A15 trivanadium silicide (Pm-3n), Mn at the vanadium position (Mn_{V}), 1 in 24 / DFT (r2SCAN) / lattice constant a: 4.663 Å / mean distance from the doped site to its 14 nearest neighbours: 2.691 Å / change in volume per atom: -0.958 %
titanium nickel silicide TiNiSi2 (Pmn21) / DFT (PBEsol) / lattice constant a: 3.784 Å / lattice constant b: 5.434 Å / lattice constant c: 4.940 Å / density: 5.320 g/cm³ / mean distance to the nearest neighbour: 2.399 Å / shortest distance between two atoms: 2.344 Å
Ge1 Si1 W1 (I4mm), As at the Ge position (As_{Ge}), 1 in 9 / DFT (PBEsol) / lattice constant a: 3.257 Å / lattice constant c: 8.034 Å / mean distance from the doped site to its 10 nearest neighbours: 2.678 Å / change in volume per atom: 0.267 %
Au-In-Sn compound Au5InSn6 (C2/m) / DFT (PBEsol) / lattice constant a: 22.94 Å / lattice constant b: 4.418 Å / lattice constant c: 5.560 Å / β of the conventional cell: 91.02 °
Ge2 N4 Si1 (I-42d) / DFT (r2SCAN) / lattice constant a: 6.727 Å / lattice constant c: 6.609 Å
indium gallium antimonide In2GaSb3 (P3m1) / DFT (PBEsol) / lattice constant a: 4.516 Å / lattice constant c: 11.08 Å
Ge3 Si1 (P3m1) / DFT (PBE) / lattice constant a: 4.006 Å / lattice constant c: 19.84 Å
SrCaO2 (P-6m2) / DFT (PBEsol) / lattice constant a: 3.412 Å / lattice constant c: 5.984 Å / density: 4.395 g/cm³ / mean distance to the nearest neighbour: 2.454 Å / shortest distance between two atoms: 2.434 Å
Cd3 Se1 Te2 (P3m1) / DFT (PBEsol) / lattice constant a: 4.495 Å / lattice constant c: 22.06 Å
platinum nickel silicide PtNiSi2 (Pmn21) / DFT (PBE) / lattice constant a: 3.506 Å / lattice constant b: 5.409 Å / lattice constant c: 5.857 Å / density: 9.268 g/cm³ / mean distance to the nearest neighbour: 2.367 Å / shortest distance between two atoms: 2.363 Å
As1 Ga2 In1 P2 (P3m1), S at the P position (S_{P}) (next to 4 Ga), 1 in 8 / DFT (PBEsol) / lattice constant a: 4.029 Å / lattice constant c: 9.791 Å / mean distance from the doped site to its 4 nearest neighbours: 2.498 Å / change in volume per atom: 1.151 %
As2 Be1 Ge1 (R3m), P at the As position (P_{As}) (next to 1 Be and 3 Ge), 1 in 14 / DFT-LDA / lattice constant a: 3.782 Å / lattice constant c: 18.41 Å / mean distance from the doped site to its 4 nearest neighbours: 2.324 Å / change in volume per atom: -0.883 %
Co4 Ge1 Si1 (Pmc21), Fe at the Co position (Fe_{Co}) (next to 8 Co, 3 Ge and 2 Si), 12.5% Fe / DFT (PBEsol) / lattice constant a: 3.720 Å / lattice constant b: 7.079 Å / lattice constant c: 4.890 Å / mean distance from the doped site to its 13 nearest neighbours: 2.524 Å / change in volume per atom: 0.590 %
layered hexagonal scandium mononitride, C at the N position (C_{N}), 1 in 16 / DFT (r2SCAN) / lattice constant a: 3.728 Å / lattice constant c: 4.486 Å / mean distance from the doped site to its 5 nearest neighbours: 2.215 Å / change in volume per atom: 0.818 %
Cd1 Pb4 S4 Se1 (Cm), P at the S position (P_{S}) (site 3 of 4), 25% P / DFT (PBEsol) / lattice constant a: 13.65 Å / lattice constant b: 4.071 Å / lattice constant c: 10.10 Å / mean distance from the doped site to its 6 nearest neighbours: 2.825 Å / change in volume per atom: -1.829 %
niobium vanadium selenide NbV3Se8 (C2/m) / DFT (r2SCAN) / lattice constant a: 11.04 Å / lattice constant b: 6.982 Å / lattice constant c: 6.364 Å / density: 5.939 g/cm³ / mean distance to the nearest neighbour: 2.511 Å / β of the conventional cell: 90.20 °
Ge1 Pt2 Si1 (P21/m) / DFT (PBEsol) / lattice constant a: 5.650 Å / lattice constant b: 3.647 Å / lattice constant c: 6.016 Å / density: 13.15 g/cm³ / mean distance to the nearest neighbour: 2.438 Å / β of the conventional cell: 90.35 °
SnGe7 (Pmm2) / DFT (PBE) / lattice constant a: 4.151 Å / lattice constant b: 8.314 Å / lattice constant c: 5.884 Å
nickel cobalt sulfide (I41/amd), Mg at the Co position (Mg_{Co}), 1 in 8 / DFT (PBE) / lattice constant a: 6.688 Å / lattice constant c: 9.419 Å / mean distance from the doped site to its 6 nearest neighbours: 2.457 Å / change in volume per atom: 3.344 %
S1 Se1 W1 (Cm) / PBE+D3(BJ) / lattice constant a: 25.63 Å / lattice constant b: 3.216 Å / lattice constant c: 5.564 Å / density: 8.747 g/cm³ / mean distance to the nearest neighbour: 2.450 Å / β of the conventional cell: 102.5 °
Ta2NbCN2 (Amm2) / DFT (PBEsol) / lattice constant a: 2.905 Å / lattice constant b: 9.149 Å / lattice constant c: 5.177 Å
Na-Sn compound Na3Sn, (100)-oriented film, about 10 Å thick / DFT (PBEsol) / lattice constant a: 4.800 Å / lattice constant b: 9.512 Å / mean distance to the nearest neighbour: 3.194 Å / height between the outermost atoms: 7.674 Å
yttrium aluminum nitride YAl4N5 (C2/m), Cd at the Al position (Cd_{Al}) (6-fold site), 1 in 24 / DFT (r2SCAN) / lattice constant a: 9.873 Å / lattice constant b: 2.985 Å / lattice constant c: 7.602 Å / mean distance from the doped site to its 6 nearest neighbours: 2.288 Å / change in volume per atom: 1.383 %
Mg-Ag-Cd compound MgAg5Cd4 (P4/mmm), Pd at the Ag position (Pd_{Ag}) (site 2 of 3), 20% Pd / DFT (PBEsol) / lattice constant a: 3.284 Å / lattice constant c: 16.42 Å / mean distance from the doped site to its 14 nearest neighbours: 2.992 Å / change in volume per atom: -1.819 %